Computed values

With r2SCAN meta-GGA, we obtain for Hf2Ru5SiB2 (space group P4/mbm) a principal EFG component Vzz at the B site of 0.06 ×10²¹ V/m², a ηQ(B) of 0.79, an abs(CQ) for B of 0.054 MHz and a frequency of the uppermost B NQR line of 0.030 MHz.

Calculations on Ca2Fe3B5 (space group C2) with r2SCAN meta-GGA yield a C11 of 212 GPa, a C12 of 22.2 GPa, a C13 of 70.1 GPa, a C22 of 319 GPa, a C23 of 76.9 GPa and a C33 of 265 GPa.

Calculations on La3NiZn (space group C2/m) with r2SCAN meta-GGA yield an ε1 at 633 nm of -6.2 and an imaginary part of the relative permittivity at 633 nm of 25.

With r2SCAN+U+rVV10, we obtain for C9H10CoO9 (space group P-1) an electron effective mass in a direction tilted 9 degrees from the perpendicular to the ab plane of 1.9 m_0, an electron effective mass along an axis tilted 10 degrees from [110] of 4.0 m_0 and an electron effective mass along an axis tilted 11 degrees from [1−10] of 7.7 m_0.

Calculations on NdCuSi (space group P6_3/mmc) with r2SCAN meta-GGA yield a Nd 5d electron count per atom (filled states) of 2.1, an occupied Nd 5d band center relative to the Fermi level of -2.45 eV, a Cu 3d electron count per atom (filled states) of 9.7, an occupied Cu 3d band center relative to the Fermi level of -3.40 eV, a Si 3p electron count per atom (filled states) of 3.4 and an occupied Si 3p band center relative to the Fermi level of -2.27 eV.

With r2SCAN meta-GGA, we obtain for BaPdGa3 (space group Cmcm) a dNN(Pd–Ga) of 2.61 Å and a dNN(Ba–Ga) of 3.31 Å.

Calculations on Rb2Bi2Ga2O7 (space group P-3m1) with r2SCAN shifted to the HSE06 gap yield a direct-transition absorption onset at α = 1 × 10⁴ cm⁻¹ of 4.68 eV, a calculated optical absorption onset relative to Eg of 0.14 eV, a direct-transition absorption onset at α = 10 × 10⁴ cm⁻¹ of 4.89 eV, a linear absorption coefficient (direct transitions, 589 nm) of 0.00 per μm and an ideal PCE at 0.5 μm absorber thickness (direct transitions only) of 0.0 %.

Calculations on CuCdNp2O8 (space group Cmmm) with r2SCAN meta-GGA yield a CBM effective mass of 2.80 m_0.

Calculations on SrSe2 (space group C2/c) with r2SCAN+rVV10 yield a C11 of 91.3 GPa, a C12 of 28.4 GPa, a C13 of 21.5 GPa, a C22 of 54.5 GPa, a C23 of 32.2 GPa and a C33 of 59.5 GPa.

Calculations on YScRuIr (space group F-43m) with r2SCAN meta-GGA yield a compression modulus of 147 GPa.

With r2SCAN meta-GGA, we obtain for BaPdZnSn2 (space group P4/nmm) a Ba-5d N(EF) per eV per Ba atom of 0.38, a Pd-4d N(EF) per eV per Pd atom of 0.26, a Zn-3d N(EF) per eV per Zn atom of 0.009, a Sn-5s N(EF) per eV per Sn atom of 0.061 and a Sn-5p N(EF) per eV per Sn atom of 0.51.

With r2SCAN meta-GGA, we obtain for TiSnS3 (space group Pnma) a r2SCAN-calculated gap in the absence of spin-orbit effects of 0.39 eV.

With HSE06 hybrid DFT, we obtain for Cs2MnICl6 (space group I4/mmm) a largest sphere-integrated Mn moment magnitude of 3.80 μ_B.

With r2SCAN+rVV10, we obtain for CaGa2Cl8 (space group C2/m) an energy spacing of the two uppermost valence bands of 0.00 eV.

Calculations on Y6AmO12 (space group R-3) with r2SCAN meta-GGA yield a ΔHf of -3.56 eV atom⁻¹.

Calculations on YRu2Al2B (space group P4/mmm) with r2SCAN meta-GGA yield an abs. cross section per particle volume (small sphere in water, 400–700 nm) of 16 μm²/μm³ and an abs. cross section per particle volume (small sphere in water, 700–1350 nm) of 8.7 μm²/μm³.

Calculations on Sc3HfFe8 (space group R3m) with r2SCAN meta-GGA yield a shear modulus G of 78.0 GPa, an elastic modulus of 197 GPa, a Poisson's ratio of 0.26, a crystallographic density Dx of 7.25 g/cc, a B of 137 GPa and a universal anisotropy index A^U of 0.12.

Calculations on HfNb2P (space group Cmcm) with r2SCAN meta-GGA yield a C11 of 293 GPa, a C12 of 115 GPa, a C13 of 127 GPa, a C22 of 283 GPa, a C23 of 120 GPa and a C33 of 323 GPa.

With r2SCAN+rVV10, we obtain for K3CeNp2Te6 (space group C2/m) a ΔHf of -1.51 eV atom⁻¹.

Calculations on Ba5O4(OH)2 (space group P-3m1) with r2SCAN+rVV10 yield an energy spacing of the two uppermost valence bands of 0.15 eV.

With r2SCAN+U, we obtain for Ca2YMoO6 (space group C2/m) a C11 of 250 GPa, a C12 of 78.9 GPa, a C13 of 114 GPa, a C22 of 245 GPa, a C23 of 111 GPa and a C33 of 255 GPa.

Calculations on Mn3Co5 (space group Cmmm) with r2SCAN meta-GGA yield an imaginary part of the interband dielectric function at 0.5 eV of 30, an imaginary part of the interband dielectric function at 0.75 eV of 41, an imaginary part of the interband dielectric function at 1 eV of 42, an imaginary part of the interband dielectric function at 1.25 eV of 36, an imaginary part of the interband dielectric function at 1.5 eV of 36 and an imaginary part of the interband dielectric function at 2 eV of 20.

Calculations on Mg2Ir2Al (space group P4/mbm) with r2SCAN meta-GGA yield a dNN(Ir–Al) of 2.44 Å and a dNN(Mg–Ir) of 2.73 Å.

Calculations on Ba2SrZn3F12 (space group R-3m) with r2SCAN meta-GGA yield an electron DOS mass mde of 0.51 m_0, a CB effective density of states at 300 K of 9.2e+18 per cm³, a CB1–CB2 separation of 1.47 eV, an effective hole mass of 2.2 m_0, a hole density-of-states effective mass of 4.7 m_0 and an effective density of states at the valence band edge at 300 K of 2.6e+20 per cm³.

With HSE06 hybrid DFT, we obtain for Ba3PbTe4 (space group Pmmm) a calculated Eg^dir of 2.20 eV, a calculated band gap including spin-orbit coupling of 1.61 eV and a calculated minimum direct band gap with spin-orbit coupling of 1.81 eV.

Calculations on V2Ir3Pt (space group Cmmm) with r2SCAN meta-GGA yield a local magnetic moment on V of 0.84 μ_B and a local magnetic moment on Pt of -0.05 μ_B.

With r2SCAN meta-GGA, we obtain for Zr6WGa2 (space group P-62m) a mean atoms-in-molecules (AIM) basin volume for Zr of 17.7 Å^3, a mean atoms-in-molecules (AIM) basin volume for W of 29.8 Å^3 and a mean atoms-in-molecules (AIM) basin volume for Ga of 26.1 Å^3.

With HSE06 hybrid DFT, we obtain for K2Cu2NpS4 (space group C2/m) a calculated energy band gap of 1.48 eV.

With r2SCAN shifted to the HSE06 gap, we obtain for InNbO3 (space group R-3) a n∞ of 2.37, a high-frequency dielectric constant ε∞ of 5.62, a real refractive index (589 nm) of 2.69, a long-wavelength refractive-index anisotropy of 0.125, a birefringence value (Δn) at λ = 589 nm of 0.167 and a direct-transition absorption onset at α = 1 × 10⁴ cm⁻¹ of 2.21 eV.

Calculations on FrK2TaTe4 (space group I-42m) with r2SCAN+rVV10 yield an ab-plane effective electron mass of 1.0 m_0 and an electron effective mass me* along the c direction of 0.64 m_0.

With r2SCAN meta-GGA, we obtain for Hf6IrN (space group P-1) a mean atoms-in-molecules (AIM) basin volume for Hf of 17.9 Å^3, a mean atoms-in-molecules (AIM) basin volume for Ir of 30.5 Å^3 and a mean atoms-in-molecules (AIM) basin volume for N of 11.4 Å^3.

With r2SCAN+rVV10, we obtain for C12H8CuN5S2 (space group P-1) a dNN(C–H) of 1.08 Å, a dNN(C–N) of 1.17 Å, a dNN(C–S) of 1.78 Å and a dNN(Cu–N) of 1.90 Å.